DFT results

Task: estimate the r2SCAN+rVV10 result for the reaction O-SnI3* + H2O → O-SnI2(OH)* + HI (co-reactant's ligand exchange; following O-H* + SnI4 → O-SnI3* + HI; the grafted Sn is bonded to one O and one OH of the surface) on hydroxylated rutile SnO2(110), with 4.7 terminal OH and 4.7 bridging OH per nm² (simulation box cross-sectional area: 1.29 nm2) (remark: this method missed its lab check on barriers; sensitive to the slab's thickness; the saddle may be that of another motion).
Answer: activation barrier (from the adsorbed state) 1.18 eV, transition-state energy (relative to the separated reactants) 0.48 eV, reverse barrier (from the adsorbed products) 0.01 eV and overall barrier (largest rise from any state to a later one, desorption included) 1.45 eV